Calculated properties

At the DFT (r2SCAN) level, the Hf–Hf complex (Hf_In–Hf_In) in indium gallium zinc oxide (InGaZnO4) (space group #10) (Ga and Zn ordered in rows, charge +2, on the In site with 6 O at 2.17 to 2.23 Å) (remark: such values missed their lab check) shows an average change in oxygen 1s binding energy from its perfect-crystal value for 2 atoms 5.3 Å from the defect center (initial-state approximation) of 0.81 eV, an average change in oxygen 1s binding energy from its perfect-crystal value for 2 atoms 5.6 Å from the defect center (initial-state approximation) of 0.95 eV and an average change in oxygen 1s binding energy from its perfect-crystal value for 2 atoms 6.2 Å from the defect center (initial-state approximation) of 0.84 eV.
At the r²SCAN with HSE06 band edges level, Ti-site Bi (Bi_Ti) in anatase titanium(IV) oxide (in the growth that favours it most, with chemical potentials relative to the elements of -1.79 eV for Bi and -7.8 eV for Ti) (remark: not checked against measurements) shows a formation energy at the VBM for charge state +1 of -0.23 eV, a formation energy at the VBM for charge state 0 of 2.39 eV, a formation energy at the VBM for charge state -1 of 4.68 eV and a defect formation energy at mid-gap of 1.58 eV.
According to DFT (r2SCAN), the (100) surface of NiSi (space group Pnma) (MnP-type structure, axes b < a < c, 15.3 Å slab, relaxed in the 1×1 cell, cut between atomic planes 0.87 Å apart, with Ni outermost on one side and Si on the other, on the side cut with Ni outermost, for the Ni atom 0.36 Å below the outermost atom) (remark: r2SCAN probably overstates the clean faces' magnetism) has an out-of-plane displacement Δz from the bulk site (positive outward) of -0.44 Å, a displacement parallel to the surface from the ideal bulk site of 1.80 Å, a q_Bader of -0.38 e and a shortest nickel-silicon distance of 2.22 Å.
At the one-shot HSE06 on r²SCAN+rVV10 orbitals and geometries level, a freestanding (011)-oriented HfO2 thin film 12 cation layers thick, cut from the ferroelectric orthorhombic Pca2_1 phase (polar axis c, with 3 H2O taken up on each face and 1 × (H⁺ taken off on the positive face and H⁺ added on the negative face) per 37 Å² cell) (remark: not checked against measurements; some molecules are loosely bound and turn easily; sensitive to the arrangement of H) shows a change in ionization potential relative to the bare film (from the bulk VBM, averaged over both surfaces) of -0.13 eV.
According to rev-vdW-DF2, O-precovered Rh(111) (9.9 O per nm²) with adsorbed H2 (1.01 nm² cell) (remark: the search may have missed a lower arrangement of the layer) has an intra-adsorbate H–H bond length of 0.75 Å.
According to ωB97X-D3(BJ), gaseous IrCp(CO)(py)⁺ (doublet, cation of: carbonyl(cyclopentadienyl)(pyridine)iridium) has a Hirshfeld partial charge on iridium of 0.20 e, a Hirshfeld charge on the Cp ligand of 0.32 e, a total Hirshfeld charge of the carbon monoxide ligand of 0.07 e, a Hirshfeld charge on the pyridine ligand of 0.41 e, a Hirshfeld atomic spin population of iridium of 0.56 and a cyclopentadienyl ligand spin population from Hirshfeld analysis of 0.28.
At the PBE0-D3(BJ) level, the gas-phase reaction HfCp2(OH)2 → HfCp2(OH) + OH shows a reactant Hf-O distance to the leaving group of 1.981 Å, a cumulative Wiberg-Mayer bond order of the leaving ligand to the remaining fragment of 0.93, a compliance-based force constant of the bond that breaks of 281 N/m, a QTAIM charge of the leaving ligand in the reactant of -0.68 e and a vertical electronic dissociation energy (unrelaxed fragments) of 507 kJ/mol.
According to r²SCAN ΔSCF on r²SCAN+rVV10 geometries, a C atom (in C4H12N2Sn; bonded to 3 H and N; one of 4 alike) of reacted Sn(NMe2)4 (split into C4H12N2Sn (on W) and 2 × C2H6N (on W)) on clean W(110) (coverage 0.88 per nm²) (remark: not checked against measurements; other products may be lower) has a C 1s core-level shift excluding final-state screening (vs. C coordinated to 3 H and one N in Sn(NMe2)4 gas, adsorbate-free substrate work function added) of 1.61 eV.
According to PBEsol (partly with r²SCAN force constants) + T-matrix and Boltzmann transport, Mg in an interstitial position (Mg_i) in diamond-cubic germanium (charge +2, no free-carrier scattering, 1e20 defects/cm³) (remark: the same calculation in r2SCAN missed its lab check on dopants that give free carriers; the host's gap nearly or wholly closes in this functional) has a ⟨τph-def⁻¹⟩ at 0.5 THz of 0.0050 ns⁻¹, a ⟨τph-def⁻¹⟩ at 1 THz of 0.12 ns⁻¹, a ⟨τph-def⁻¹⟩ at 1.5 THz of 1.6 ns⁻¹, a ⟨τph-def⁻¹⟩ at 2 THz of 18 ns⁻¹, a ⟨τph-def⁻¹⟩ at 3 THz of 43 ns⁻¹ and a ⟨τph-def⁻¹⟩ at 4 THz of 110 ns⁻¹.
At the HSE06 (partly with r²SCAN force constants) + T-matrix and Boltzmann transport level, B-site Ta (Ta_B) in cubic boron nitride (charge +2, no free-carrier scattering) (remark: the same calculation in r2SCAN missed its lab check on dopants that give free carriers; the defect's scattering is probably a little low; from a small supercell, whose images affect the defect strongly) shows a defect density threshold for 10% suppression of κph at T = 300 K of 2.2e+18 per cm³ and a defect density threshold for 50% suppression of κph at T = 300 K of 3.2e+19 per cm³.
At the r²SCAN-D4//ωB97X-D3(BJ) level, gaseous AsH2(OEt) (name: ethoxyarsine) (remark: not checked against measurements) shows a vertical IP of 9.77 eV and an adiabatic ionization energy of 8.86 eV.
At the PBE0-D3(BJ)/SMD//B3LYP-D4 with 12 explicit outer waters level, the aqueous-phase ligand substitution [Ni(H2O)6]²⁺ + C3H5NO2S²⁻ → [Ni(C3H5NO2S)(H2O)3] + 3 H2O (ligand, in any protonation state: L-cysteinate) (remark: the same calculation in ωB97M-V/SMD missed its lab check; the method's mean absolute error on like measurements is 2.2 log units) shows a log10 K_assoc at T = 25 °C of 17.5.
At the RPBE//r²SCAN+rVV10 level, the etch step (*NH)3SiF + HCl(g) → (*NH)2SiClF + *NH2 (HCl breaking the Si-N back bond; NH in place of three of the site's O neighbours) on α-cristobalite SiO2(101) with 4.9 single silanols per nm² (1.63 nm² cell) (remark: r2SCAN+rVV10 missed its lab check on barriers; a higher saddle may lie on the way; the saddle covers only a later part of the step; the saddle covers only part of the step) shows a backward barrier from an intermediate of 0.24 eV.
According to DLPNO-CCSD(T)/CBS//B3LYP-D4 plus ωB97M-V/SMD solvation, HF-mediated Si–Sn bond scission in the SiGeSn model cluster SiF3-SnH3 in water (3 further explicit waters, etchant at 1 mol/L, associative path) (remark: this method missed its lab check) has an effective activation Gibbs energy at 25 °C (maximum rise above the lowest preceding minimum, reactants included) of 64.0 kJ/mol and a log10 of the reaction rate per bond in 1/s from the Eyring equation at 25 °C with 1 M etchant of 1.6.
At the hybrid DFT (HSE06) level, substitutional defect Cr_Pt in an unsupported 1T-PtSe2 sheet one monolayer thick (remark: such sites, shapes and spins missed their lab check) shows a nearest-neighbor Cr–Se distance in charge state 0 of 2.54 Å, a Bader (QTAIM) charge of the Cr atom, q = 0 of 1.24 e, a total spin magnetization for charge state -1 of 3 Bohr magnetons, a nearest-neighbor Cr–Se distance in charge state -1 of 2.55 Å and a Bader (QTAIM) charge of the Cr atom, q = -1 of 1.27 e.
At the optB88-vdW on rev-vdW-DF2 geometries level, an ordered monolayer of the thiol C11H24S (R-SH → RS* + ½ H2, R = undecyl) on clean Co(0001) (3.81 molecules per nm², 1 per cell) (remark: not checked against measurements; noisy by about 0.05 eV) shows a substrate work function before coating of 5.23 eV.
According to PBE0-D3(BJ)//ωB97X-D3(BJ), the gas-phase dissociative ionization e⁻ + Ru(MeCp) → Ru + MeCp⁺ + 2 e⁻ (remark: not checked against measurements; an atom's spin-orbit lowering may be too small; a ground state's spin is unsure) has a thermochemical threshold at 0 K of 10.93 eV.
At the rev-vdW-DF2 level, CH3CHCH2 adsorbed on Si-terminated NbSi2(10-12) (remark: this method missed its lab check on binding energies) shows a harmonic free energy of adsorption at 10 Pa and 200 °C of 0.26 eV, a harmonic free energy of adsorption at 10 Pa and 300 °C of 0.54 eV and a harmonic free energy of adsorption at 10 Pa and 400 °C of 0.81 eV.
At the scalar-relativistic ωB97M-V level, an isolated C⁰–Ge⁰ atom pair (lowest electronic state found, classical scattering by the repulsive part of the potential, by centre-of-mass energy) (remark: not checked against measurements) shows a cross section for momentum transfer at an energy of 100 eV of 2.15 Å², a cross section for momentum transfer at an energy of 300 eV of 1.18 Å², a cross section for momentum transfer at an energy of 1000 eV of 0.559 Å² and a cross section for momentum transfer at an energy of 3000 eV of 0.234 Å².
At the PBEsol ΔSCF on r²SCAN geometries level, Zn-site Mg (Mg_Zn) in zincite (zinc monoxide) (charge 0, atom: Zn with 4 O at 1.97 to 1.98 Å, 3.2 Å from the defect) (remark: such values missed their lab check, which had only other elements) shows a Zn 2p binding energy shift with respect to the pristine bulk of 0.02 eV.
At the B2GP-PLYP-D3(BJ)//ωB97X-D3(BJ) level, the reaction GaHF(g) + e⁻ → GaF⁺(g) + H(g) + 2e⁻ (remark: not checked against measurements) shows a thermochemical threshold at 0 K of 11.31 eV.
According to PBE0-D3(BJ)/SMD//B3LYP-D4, Si-Si bond oxidation by H2O2 in water (silicon cluster model SiH2(OH)-SiH2OH) (3 further explicit waters, etchant at 1 mol/L, multistep oxidation) (remark: this method missed its lab check) has a Gibbs free energy of the reactant complex relative to the separated reactants at 25 °C of 10.1 kJ/mol, a G(first intermediate, adduct) − G(separated reactants) at 25 °C of 75.5 kJ/mol, a free energy of intermediate 2 (an adduct) with respect to the isolated reactants at 25 °C of 33.0 kJ/mol, a Gibbs energy of the third transition state relative to the separated reactants (2 Si-O bonds form, Si-Si breaks, O-O breaks and 2 H transfers, 25 °C) of 75.4 kJ/mol and a Gibbs free energy of the product complex relative to the separated reactants at 25 °C of -542.1 kJ/mol.
At the ωB97X-D3(BJ) level, gaseous NbH(CH3O)4 shows a dipole moment of 1.81 D.
At the rev-vdW-DF2 level, the band of the antisymmetric deformation of CH3 bonded to N (mixed with the umbrella of CH3 bonded to N; the higher in wavenumber of 2 such; 15 modes per cell) at the reacting site after the step Hf(NMe2)4 → Hf(NMe2)3* + NMe2* on clean Ru(0001) (1.0 nm² cell) (remark: such values missed their lab check in r2SCAN+rVV10; the product may have lower forms) shows a harmonic freq. (intensity-weighted avg.) of 1430 cm⁻¹.
At the HISS level, a N3≡Si• dangling bond near the Si3N4/Al0.25Ga0.75N polar-face interfaces (5.1 Å into the amorphous Si3N4 from interface 2, the N face, (000-1), of Al0.25Ga0.75N against Si3N4, total charge 0, reaction: Si-H + HF → Si-F + H2) (remark: one path at one site in one model; not checked against measurements) shows an E(initial) w.r.t. isolated passivated site (q = 0) + gas-phase HF of 0.15 eV, a transition state (TS) energy with the non-interacting neutral passivated defect and HF gas molecule as the reference of 2.03 eV, a relative energy of the final state (zero = neutral passivated site alone + HF gas) of 1.16 eV and a reaction energy from isolated reactants to isolated products of -1.16 eV.
At the rev-vdW-DF2 level, the reaction SiOH* → OH* + Si* on Si-terminated hexagonal MoSi2(10-11) (remark: not checked against measurements) shows a reaction energy relative to isolated adsorbed species, without coadsorbate interactions of -0.12 eV.
According to r²SCAN+rVV10, wurtzite-structure Al0.75Sc0.25N with 8.33% of its cation sites occupied by B ((0001) film at -2% biaxial strain, one quasi-random Al32Sc12B4N48 cell) has a mean in-plane Born effective charge of N (plane normal to c) of -2.69 e and an average cc component of the Born effective charge tensor of N of -2.85 e.
According to DFT (r2SCAN), an O atom (bonded to 1 In, 1 Ga and 1 Zn; 2.72 Å from the defect) at an O vacancy holding one H (charge -1; as H on metal; the missing O was bonded to 3 In and 1 Zn; nearest metals In at 1.7 Å, In at 2.1 Å, In at 2.5 Å, In at 2.7 Å and Zn at 3.7 Å) in amorphous mixed oxide of indium, gallium and zinc in the atomic proportions 3:1:2 (remark: not checked against measurements; a learned potential made the glass; it may ionize in a larger cell; metals trap two of the electrons, and in HSE06 such forms are almost never as stable as charge +1; without the cell's charged background, about 0.2 eV higher per unit of positive charge; with the core hole its sign may differ) has an O 1s binding energy shift without final-state effects, relative to the O average in the defect-free film of -0.31 eV and an initial-state O 1s core-level binding energy shift relative to the same atom in the defect-free structure of 0.09 eV.
At the r²SCAN+rVV10 level, the reaction CuCl* + CNCH3(g) → CuCl(CNCH3)* at the added Cu atom (originally bonded to 3 Cu) on Cu(111) with a single adatom (1.37 nm² cell) (remark: not checked against measurements) shows a reaction energy of ligand uptake of -1.70 eV.
At the DFT (r2SCAN) level, slip by 1/3[2-1-10] on (0001) in InN (space group P63mc) (in the shuffle set) (remark: not checked against measurements) shows an unstable stacking fault energy γ_usf with in-plane relaxation also allowed of 1458 mJ/m² and a fraction of the full slip at which the generalized stacking fault energy peaks, also relaxed laterally of 0.5.
According to r²SCAN+rVV10, wurtzite AlN alloyed with Sr and Si at 4.17% and 4.17% of the cation sites, respectively (stress-free, one quasi-random Al44Sr2Si2N48 cell) has a volumetric mass density of 3.399 g/cm³, an ω_eff,⊥ of the polar phonons (⊥ c) of 650 cm⁻¹ and an effective polar phonon frequency (∥ c) of 560 cm⁻¹.
At the r²SCAN+rVV10 level, (Ca, Ta) co-doped layered hexagonal AlN with 16.7% Ca and 8.33% Ta on the cation sites, layers held flat (stress-free, one quasi-random Al36Ca8Ta4N48 cell) shows an effective coordination number (ECN) of N of 4.2 and an average bond length of N of 1.993 Å.